Simulation summary

C at the Σ7 (321)[-111] symmetric tilt grain boundary in bcc Mo, one solute atom per 0.93 nm²; PBEsol (remark: the same calculation in r2SCAN missed its lab check); energy change on moving the solute from an interstitial site in bulk Mo to the most stable segregation site -1.84 eV